{"compound": "ordered PbS0.5Se0.5", "system": "atomically thin sheet, +0.75% in-plane biaxial strain", "method": "WC+SOC", "calculated minimum direct energy gap [eV]": 1.026}
{"compound": "K3LaI6", "space_group": "Fm-3m", "method": "r2SCAN meta-GGA", "calculated minimum direct energy gap [eV]": 3.765}
{"compound": "ordered WSe1.5S0.5", "space_group": "Cm, monoclinic", "system": "under biaxial strain of -1.5% in the (100) plane", "method": "PBE+D3(BJ)", "calculated minimum direct energy gap [eV]": 1.236}
{"compound": "vacancy-ordered double perovskite rubidium hexabromostannate", "system": "under biaxial strain of -2.25% in the (001) plane", "method": "DFT (PBEsol)", "calculated minimum direct energy gap [eV]": 0.928}
{"compound": "indium monosulfide (InS)", "system": "atomically thin sheet, -0.5% in-plane biaxial strain", "method": "DFT-LDA", "calculated minimum direct energy gap [eV]": 2.341}
{"compound": "tetragonal barium peroxide", "system": "under biaxial strain of +1.6% in the (100) plane, other dimensions fixed", "method": "PBE0@PBE", "calculated minimum direct energy gap [eV]": 4.671}
{"compound": "33R-silicon carbide", "system": "uniaxial strain ∥ [0001]: +1.6%", "method": "DFT (PBEsol)", "calculated minimum direct energy gap [eV]": 2.996, "experimental value": "unstrained SiC (cubic, F-43m): smallest direct gap = 6.0 eV (300 K)"}
{"compound": "Ge3S4Se2", "system": "atomically thin sheet, lattice parameters set to Sn3S4Se2 values", "method": "HSE06@PBE", "calculated minimum direct energy gap [eV]": 1.129}
{"compound": "PdAg2P2O7", "space_group": "C2/c, monoclinic", "system": "under biaxial strain of -2% in the (010) plane", "method": "HSE06@PBE", "calculated minimum direct energy gap [eV]": 3.189}
{"compound": "Al3PAsSb", "space_group": "P3m1, trigonal", "system": "lattice parameters set to Ga3PAsSb values", "method": "LAK", "calculated minimum direct energy gap [eV]": 1.229}
{"compound": "ordered Sn0.5Si0.5O2", "space_group": "Cmmm, orthorhombic", "system": "under biaxial strain of +2.4% in the (001) plane, other dimensions fixed", "method": "WC", "calculated minimum direct energy gap [eV]": 1.590}
{"compound": "CsPbI3", "space_group": "P4/mbm", "system": "-3% biaxial strain in the (001) plane", "method": "vdW-DF2", "calculated minimum direct energy gap [eV]": 1.483}